Computed values

| Compound | Space group | System | Functional | Remark | Substitution energy [eV] |
|---|---|---|---|---|---|
| HfTaSSe3 | P3m1 | I substituting for S, 1 in 4 | PET-MAD-S 1.6 (machine-learned potential) | doubtful: it includes the strain energy of another functional's geometry | 0.0 |